Computed values

Calculations on Au$_8$Mn in I4/mmm with DFT (r2SCAN) yield a number of electrons in occupied 3d states per Mn atom of 5.4, an occupied Mn 3d band center relative to the Fermi level of -3.72 eV, a number of electrons in occupied 5d states per Au atom of 9.8 and an occupied Au 5d band center relative to the Fermi level of -4.49 eV. Calculations on ScHf5Zr6 in Cmmm with DFT (r2SCAN) yield a number of electrons in occupied 3d states per Sc atom of 1.7, an occupied Sc 3d band center relative to the Fermi level of -1.20 eV, a number of electrons in occupied 5d states per Hf atom of 3.0, an occupied Hf 5d band center relative to the Fermi level of -1.45 eV, a number of electrons in occupied 4d states per Zr atom of 3.2 and an occupied Zr 4d band center relative to the Fermi level of -1.40 eV. Calculations on NpO$_6$Tl$_5$ in C2/m with DFT (r2SCAN) yield a number of electrons in occupied 6s states per Tl atom of 1.7, a VBM-referenced center of mass of the occupied Tl 6s partial DOS of -3.47 eV, a number of electrons in occupied 6p states per Tl atom of 0.7, a VBM-referenced center of mass of the occupied Tl 6p partial DOS of -3.11 eV, a number of electrons in occupied 6d states per Np atom of 1.8 and a VBM-referenced center of mass of the occupied Np 6d partial DOS of -3.97 eV. With DFT (r2SCAN), we obtain for Al$_2$Au$_5$La in Immm a number of electrons in occupied 5d states per La atom of 2.0, an occupied La 5d band center relative to the Fermi level of -2.70 eV, a number of electrons in occupied 4f states per La atom of 0.2, an occupied La 4f band center relative to the Fermi level of -2.07 eV, a number of electrons in occupied 5d states per Au atom of 9.6 and an occupied Au 5d band center relative to the Fermi level of -4.92 eV. Calculations on HfPd$_2$Zn in Fm-3m with DFT (r2SCAN) yield a number of electrons in occupied 5d states per Hf atom of 3.0, an occupied Hf 5d band center relative to the Fermi level of -3.03 eV, a number of electrons in occupied 4d states per Pd atom of 9.3, an occupied Pd 4d band center relative to the Fermi level of -3.78 eV, a number of electrons in occupied 3d states per Zn atom of 10 and an occupied Zn 3d band center relative to the Fermi level of -7.35 eV. Calculations on Rb2BeBr4 in P21/m with r2SCAN+rVV10 yield a number of electrons in occupied 4p states per Rb atom of 6.0, a VBM-referenced center of mass of the occupied Rb 4p partial DOS of -9.09 eV, a number of electrons in occupied 4p states per Br atom of 5.5 and a VBM-referenced center of mass of the occupied Br 4p partial DOS of -1.14 eV. Calculations on BaGaSr$_2$ in P4/mmm with DFT (r2SCAN) yield a number of electrons in occupied 5p states per Ba atom of 6.0, an occupied Ba 5p band center relative to the Fermi level of -14.62 eV, a number of electrons in occupied 4s states per Ga atom of 1.7, an occupied Ga 4s band center relative to the Fermi level of -5.66 eV, a number of electrons in occupied 4p states per Ga atom of 3.0 and an occupied Ga 4p band center relative to the Fermi level of -1.05 eV. Calculations on CuGa$_2$Sc$_2$ in C2/m with DFT (r2SCAN) yield a number of electrons in occupied 3d states per Sc atom of 1.8, an occupied Sc 3d band center relative to the Fermi level of -1.66 eV, a number of electrons in occupied 3d states per Cu atom of 9.7, an occupied Cu 3d band center relative to the Fermi level of -3.47 eV, a number of electrons in occupied 4s states per Ga atom of 1.2 and an occupied Ga 4s band center relative to the Fermi level of -6.59 eV. Calculations on CsLi$_2$Se$_4$Ta in Ama2 with r2SCAN+rVV10 yield a number of electrons in occupied 5p states per Cs atom of 6.0, a VBM-referenced center of mass of the occupied Cs 5p partial DOS of -7.72 eV, a number of electrons in occupied 5d states per Ta atom of 3.8, a number of electrons in occupied 4p states per Se atom of 4.8 and a VBM-referenced center of mass of the occupied Se 4p partial DOS of -1.71 eV. With DFT (r2SCAN), we obtain for Ga$_3$Mg$_2$Zn in Cm a number of electrons in occupied 3d states per Zn atom of 10, an occupied Zn 3d band center relative to the Fermi level of -7.74 eV, a number of electrons in occupied 4s states per Ga atom of 1.3, an occupied Ga 4s band center relative to the Fermi level of -6.83 eV, a number of electrons in occupied 4p states per Ga atom of 3.0 and an occupied Ga 4p band center relative to the Fermi level of -3.37 eV. Calculations on BiCGaLa$_4$ in Cmcm with DFT (r2SCAN) yield a number of electrons in occupied 5d states per La atom of 1.9, a number of electrons in occupied 4f states per La atom of 0.2, an occupied La 4f band center relative to the Fermi level of -1.39 eV, a number of electrons in occupied 4s states per Ga atom of 1.3, an occupied Ga 4s band center relative to the Fermi level of -5.51 eV and a number of electrons in occupied 4p states per Ga atom of 2.4. With DFT (r2SCAN), we obtain for Al$_6$GaSc in Cmmm a number of electrons in occupied 3p states per Al atom of 2.1 and an occupied Al 3p band center relative to the Fermi level of -4.05 eV. With DFT (r2SCAN), we obtain for BaAgGa in C2/m a number of electrons in occupied 4p states per Ga atom of 2.8 and an occupied Ga 4p band center relative to the Fermi level of -1.90 eV. Calculations on CoHf$_2$Ni in P4/mmm with DFT (r2SCAN) yield a number of electrons in occupied 5d states per Hf atom of 3.2, an occupied Hf 5d band center relative to the Fermi level of -2.69 eV, a number of electrons in occupied 3d states per Co atom of 7.8, an occupied Co 3d band center relative to the Fermi level of -2.56 eV, a number of electrons in occupied 3d states per Ni atom of 8.8 and an occupied Ni 3d band center relative to the Fermi level of -2.46 eV. With r2SCAN+rVV10, we obtain for CH2ClF in P21 a number of electrons in occupied 2p states per C atom of 2.5, a VBM-referenced center of mass of the occupied C 2p partial DOS of -5.22 eV, a number of electrons in occupied 1s states per H atom of 0.7, a VBM-referenced center of mass of the occupied H 1s partial DOS of -5.23 eV, a number of electrons in occupied 3p states per Cl atom of 5.1 and a VBM-referenced center of mass of the occupied Cl 3p partial DOS of -1.35 eV. Calculations on AuSb$_4$Y$_2$ in P-4m2 with r2SCAN+rVV10 yield a number of electrons in occupied 4d states per Y atom of 2.2, an occupied Y 4d band center relative to the Fermi level of -2.60 eV, a number of electrons in occupied 5d states per Au atom of 9.6, an occupied Au 5d band center relative to the Fermi level of -5.31 eV, a number of electrons in occupied 5s states per Sb atom of 1.6 and an occupied Sb 5s band center relative to the Fermi level of -9.32 eV. With r2SCAN+U, we obtain for CaMn$_2$Cm$_2$Ti$_2$O$_{12}$ in P1 a number of electrons in occupied 3d states per Mn atom of 4.8, a VBM-referenced center of mass of the occupied Mn 3d partial DOS of -4.34 eV, a per-atom curium 6d orbital population (occupied states) of 1.1, a centroid of the occupied Cm 6d PDOS (VBM set to zero) of -3.35 eV, a per-atom curium 5f orbital population (occupied states) of 7.1 and a centroid of the occupied Cm 5f PDOS (VBM set to zero) of -0.92 eV. With DFT (r2SCAN), we obtain for La2PdGa7 in P-4m2 a number of electrons in occupied 4s states per Ga atom of 1.0, an occupied Ga 4s band center relative to the Fermi level of -6.97 eV, a number of electrons in occupied 4p states per Ga atom of 2.1 and an occupied Ga 4p band center relative to the Fermi level of -3.51 eV. With DFT (r2SCAN), we obtain for Co$_5$GaMn$_6$ in Cmmm a number of electrons in occupied 3d states per Mn atom of 5.7, an occupied Mn 3d band center relative to the Fermi level of -2.11 eV, a number of electrons in occupied 3d states per Co atom of 7.8, an occupied Co 3d band center relative to the Fermi level of -1.82 eV, a number of electrons in occupied 4s states per Ga atom of 1.3 and an occupied Ga 4s band center relative to the Fermi level of -7.38 eV. With DFT (r2SCAN), we obtain for O$_6$PaRhTi in P4$_2$nm a number of electrons in occupied 4d states per Rh atom of 7.2, a VBM-referenced center of mass of the occupied Rh 4d partial DOS of -2.30 eV, a number of electrons in occupied 6d states per Pa atom of 1.5, a VBM-referenced center of mass of the occupied Pa 6d partial DOS of -4.67 eV, a number of electrons in occupied 5f states per Pa atom of 1.5 and a VBM-referenced center of mass of the occupied Pa 5f partial DOS of -2.91 eV. Calculations on Ca2PdGa3Al4 in P-4m2 with DFT (r2SCAN) yield a number of electrons in occupied 3p states per Al atom of 2.2 and an occupied Al 3p band center relative to the Fermi level of -3.47 eV. With DFT (r2SCAN), we obtain for Ge$_3$HfRu$_3$Sc$_2$ in Amm2 a number of electrons in occupied 3d states per Sc atom of 1.9, an occupied Sc 3d band center relative to the Fermi level of -2.30 eV, a number of electrons in occupied 5d states per Hf atom of 3.0, an occupied Hf 5d band center relative to the Fermi level of -2.82 eV, a number of electrons in occupied 4d states per Ru atom of 7.4 and an occupied Ru 4d band center relative to the Fermi level of -2.51 eV. Calculations on Co$_6$Ge$_6$Y in Immm with DFT (r2SCAN) yield a number of electrons in occupied 4d states per Y atom of 2.5, an occupied Y 4d band center relative to the Fermi level of -3.88 eV, a number of electrons in occupied 3d states per Co atom of 8.0, an occupied Co 3d band center relative to the Fermi level of -1.96 eV, a number of electrons in occupied 4s states per Ge atom of 1.4 and an occupied Ge 4s band center relative to the Fermi level of -9.33 eV. With DFT (r2SCAN), we obtain for Ge$_2$La$_6$Rh in P-62m a number of electrons in occupied 4s states per Ge atom of 1.4, an occupied Ge 4s band center relative to the Fermi level of -8.03 eV, a number of electrons in occupied 4p states per Ge atom of 2.9 and an occupied Ge 4p band center relative to the Fermi level of -1.89 eV. Calculations on C$_{10}$H$_{20}$CaN$_2$O$_8$S$_2$ in P-1 with r2SCAN+rVV10 yield a number of electrons in occupied 2p states per C atom of 2.9, a VBM-referenced center of mass of the occupied C 2p partial DOS of -4.36 eV, a number of electrons in occupied 2p states per O atom of 4.9, a VBM-referenced center of mass of the occupied O 2p partial DOS of -2.55 eV, a number of electrons in occupied 2p states per N atom of 3.8 and a VBM-referenced center of mass of the occupied N 2p partial DOS of -4.73 eV. With DFT (r2SCAN), we obtain for La2Ni3CuAs4 in P-4m2 a number of electrons in occupied 5d states per La atom of 2.3, a number of electrons in occupied 4f states per La atom of 0.2, an occupied La 4f band center relative to the Fermi level of -1.99 eV, a number of electrons in occupied 3d states per Ni atom of 8.9, an occupied Ni 3d band center relative to the Fermi level of -2.08 eV and a number of electrons in occupied 3d states per Cu atom of 9.7. With DFT (r2SCAN), we obtain for As$_4$Rh$_6$Y in P-6m2 a number of electrons in occupied 4p states per As atom of 3.4 and an occupied As 4p band center relative to the Fermi level of -5.17 eV. With r2SCAN+rVV10, we obtain for S$_6$SiSn$_4$ in Cc a number of electrons in occupied 5s states per Sn atom of 1.8, a VBM-referenced center of mass of the occupied Sn 5s partial DOS of -5.46 eV, a number of electrons in occupied 5p states per Sn atom of 1.7, a number of electrons in occupied 3p states per Si atom of 2.2, a number of electrons in occupied 3p states per S atom of 4.6 and a VBM-referenced center of mass of the occupied S 3p partial DOS of -3.10 eV. With r2SCAN+rVV10, we obtain for Sr2Au2BiSb in P-6m2 a number of electrons in occupied 5s states per Sb atom of 1.7, an occupied Sb 5s band center relative to the Fermi level of -10.05 eV, a number of electrons in occupied 5p states per Sb atom of 4.4 and an occupied Sb 5p band center relative to the Fermi level of -3.10 eV. Calculations on BaSiSe3 in P21/c with r2SCAN+rVV10 yield a number of electrons in occupied 5p states per Ba atom of 6.0, a VBM-referenced center of mass of the occupied Ba 5p partial DOS of -12.45 eV, a number of electrons in occupied 3p states per Si atom of 2.3, a number of electrons in occupied 4p states per Se atom of 4.8 and a VBM-referenced center of mass of the occupied Se 4p partial DOS of -1.81 eV. With DFT (r2SCAN), we obtain for OZn in P3m1 a number of electrons in occupied 3d states per Zn atom of 9.9, a VBM-referenced center of mass of the occupied Zn 3d partial DOS of -4.63 eV, a number of electrons in occupied 2p states per O atom of 5.4 and a VBM-referenced center of mass of the occupied O 2p partial DOS of -3.14 eV. Calculations on Ir5In3 in Cmmm with DFT (r2SCAN) yield a number of electrons in occupied 5d states per Ir atom of 8.0, an occupied Ir 5d band center relative to the Fermi level of -2.52 eV, a number of electrons in occupied 5s states per In atom of 1.0, an occupied In 5s band center relative to the Fermi level of -6.98 eV, a number of electrons in occupied 5p states per In atom of 2.1 and an occupied In 5p band center relative to the Fermi level of -4.43 eV.